First-principles data

At the PET-OMat-S (machine-learned potential) level, rhombohedral Al₄NAs₂P (R3m) shows a compression modulus of 82 GPa.
In experiments on V (Im-3m), the bulk modulus is 156 GPa (polycrystal, 298 K). According to DFT-LDA, cubic vanadium (Im-3m) (initial structure: R-3m) has a compression modulus of 209 GPa.
According to MACE-MPA-0 (machine-learned potential), tetragonal YSi₂TaS₈ (I-4m2) has a compression modulus of 71 GPa.
At the PET-OMat-S (machine-learned potential) level, BaAuZn2Si (I4mm) shows a compression modulus of 58 GPa.
At the DFT (PBEsol) level, Pd2PtSn (P4/mmm) shows a compression modulus of 196 GPa.
According to SevenNet-l3i5 (machine-learned potential), orthorhombic ordered BaHf₀.₅Zr₀.₅Au₂Ga₂ (Imm2) has a compression modulus of 61 GPa.
At the hybrid DFT (HSE06) level, tetragonal Sc₃Pt₂Zn (P4/mmm) shows a compression modulus of 113 GPa.
According to DFT (PBEsol), monoclinic ordered Cs₀.₅K₀.₅LiSnS₂ (Cm) has a compression modulus of 17 GPa.